Computed values

Task: estimate the DFT (r2SCAN) result for PbAlTeO6 [P-31c, #163].
Answer: electronic density of states N(EF) with SO coupling 0.24 per eV per atom

Q: What does DFT (r2SCAN) give for Pd5In2Sn [I4/mmm, #139]?
A: The electronic density of states N(EF) with SO coupling is 0.39 per eV per atom.

Q: What does DFT (r2SCAN) give for ScRuIrGa [Pmmm, #47]?
A: The electronic density of states N(EF) with SO coupling is 0.39 per eV per atom.

Task: estimate the r2SCAN+rVV10 result for Ag6SnTe4 [Fmm2, #42].
Answer: electronic density of states N(EF) with SO coupling 0.008 per eV per atom

Task: estimate the DFT (r2SCAN) result for MoPt3Si4 [Pnma, #62].
Answer: electronic density of states N(EF) with SO coupling 0.20 per eV per atom

Task: estimate the DFT (r2SCAN) result for SrIr2Si2 [P4/nmm, #129].
Answer: electronic density of states N(EF) with SO coupling 0.44 per eV per atom

Task: estimate the DFT (r2SCAN) result for SrPdAuSn2 [I-4m2, #119].
Answer: electronic density of states N(EF) with SO coupling 0.44 per eV per atom

Task: estimate the r2SCAN+rVV10 result for Ba3Au4As4 [C2/m, #12].
Answer: electronic density of states N(EF) with SO coupling 0.16 per eV per atom

Task: estimate the DFT (r2SCAN) result for La2Pt3AlSi4 [P-4m2, #115].
Answer: electronic density of states N(EF) with SO coupling 0.32 per eV per atom and atomisation energy per atom including spin-orbit effects 5.63 eV atom⁻¹

Task: estimate the DFT (r2SCAN) result for Pt5InSn [P4/mmm, #123].
Answer: electronic density of states N(EF) with SO coupling 0.42 per eV per atom

Q: What does DFT (r2SCAN) give for ScAu2Zn3 [P6/mmm, #191]?
A: The electronic density of states N(EF) with SO coupling is 0.29 per eV per atom.

Q: What does DFT (r2SCAN) give for Sc2HfZr4Ti [P4/mmm, #123]?
A: The electronic density of states N(EF) with SO coupling is 1.33 per eV per atom and the atomisation energy per atom including spin-orbit effects is 5.04 eV atom⁻¹.